Calculated properties

At the DFT (PBE) level, the (10-10) face of hafnium nitride (HfN) in P63/mmc, hexagonal (13.6 Å thick layer) shows a density of states within about 0.2 eV of the Fermi level of 0.337 states/eV per atom.

According to r2SCAN+D3(BJ), a 2D sheet of 2H-lanthanum dibromide (4-layer-thick film) has a density of states within about 0.2 eV of the Fermi level of 1.447 states/eV per atom.

At the revPBE level, MoNW (110) in Imma, orthorhombic (7.4 Å thick layer) shows a density of states within about 0.2 eV of the Fermi level of 0.587 states/eV per atom.

At the DFT (PBEsol) level, CeAuSb2 in P4/nmm (remark: doubtful) shows a density of states within about 0.2 eV of the Fermi level of 1.163 states/eV per atom and a spin polarisation near the Fermi level of 63.48 %.

According to DFT (PBE), AgCo (11-20) in R-3m, rhombohedral (8.1 Å thick layer) has a density of states within about 0.2 eV of the Fermi level of 1.114 states/eV per atom, a spin polarisation near the Fermi level of -68.03 % and a largest spin moment on one atom of 1.851 μB.

At the DFT (PBEsol) level, CN2Nb3 (010) in Amm2, orthorhombic (4.6 Å thick layer) shows a density of states within about 0.2 eV of the Fermi level of 1.129 states/eV per atom.

According to DFT (PBEsol), the (110) surface of TaW3 in Fm-3m (4.5 Å film) has a density of states within about 0.2 eV of the Fermi level of 0.888 states/eV per atom.

At the DFT (PBE) level, L12 MnPt3 (111) (4.5 Å thick layer) shows a density of states within about 0.2 eV of the Fermi level of 1.093 states/eV per atom and a largest spin moment on one atom of 3.935 μB.

At the PBE+D3(BJ) level, a 2D sheet of MoNbSe4 in Cm, monoclinic (2-layer-thick film) shows a density of states within about 0.2 eV of the Fermi level of 0.634 states/eV per atom.

According to DFT (PBEsol), HfN3TiZr (010) in Imm2, orthorhombic (8.9 Å thick layer) has a density of states within about 0.2 eV of the Fermi level of 0.457 states/eV per atom.

According to DFT (PBEsol), the (10-10) face of cobalt aluminide (CoAl) in R-3m, rhombohedral (5.5 Å thick layer) has a density of states within about 0.2 eV of the Fermi level of 0.907 states/eV per atom, a spin polarisation near the Fermi level of -33.03 % and a largest spin moment on one atom of 1.380 μB.

At the DFT (PBE) level, NbSSe in P63mc, hexagonal shows a density of states within about 0.2 eV of the Fermi level of 0.866 states/eV per atom.

According to DFT (PBEsol), bcc indium (110) (10.8 Å thick layer) has a density of states within about 0.2 eV of the Fermi level of 0.529 states/eV per atom.

At the DFT (PBEsol) level, NbSi4W (100) in Cmmm, orthorhombic (4.6 Å thick layer) (remark: doubtful) shows a density of states within about 0.2 eV of the Fermi level of 0.730 states/eV per atom.

According to DFT (PBE), tetragonal Ba122 (100) in I4/mmm, tetragonal (7.9 Å thick layer) (remark: doubtful) has a density of states within about 0.2 eV of the Fermi level of 1.017 states/eV per atom.

According to DFT-LDA, a slab model of the (010) surface of iron ditelluride (FeTe2) (~9 Å thick, outermost Te replaced by S) has a density of states within about 0.2 eV of the Fermi level of 0.687 states/eV per atom and a largest spin moment on one atom of 0.001 μB.

At the DFT (PBEsol) level, GeSiW (110) in I4mm, tetragonal (9.2 Å thick layer) shows a density of states within about 0.2 eV of the Fermi level of 0.588 states/eV per atom.

At the optB86b-vdW level, HfSi2Ti in P21/m, monoclinic shows a density of states within about 0.2 eV of the Fermi level of 0.281 states/eV per atom.

According to DFT (PBE), face-centered cubic silver (001) (12.4 Å thick layer) has a density of states within about 0.2 eV of the Fermi level of 0.283 states/eV per atom.

At the DFT (PBE) level, Mo3Nb2 (100) in C2/m, monoclinic (6.5 Å thick layer) shows a density of states within about 0.2 eV of the Fermi level of 1.206 states/eV per atom.

According to DFT (PBE), HfNbW2C3 in R3m has a density of states within about 0.2 eV of the Fermi level of 0.247 states/eV per atom.

At the DFT (PBEsol) level, the (010) surface of TaNbC2 in R-3m (7.9 Å film) shows a density of states within about 0.2 eV of the Fermi level of 0.487 states/eV per atom.

According to DFT (PBE), CoMoSi (110) in F-43m, cubic (3.9 Å thick layer) has a density of states within about 0.2 eV of the Fermi level of 1.149 states/eV per atom and a largest spin moment on one atom of 0.074 μB.

According to DFT (PBE), GeHf2Si3 (100) in C2, monoclinic (8.8 Å thick layer) has a density of states within about 0.2 eV of the Fermi level of 0.429 states/eV per atom.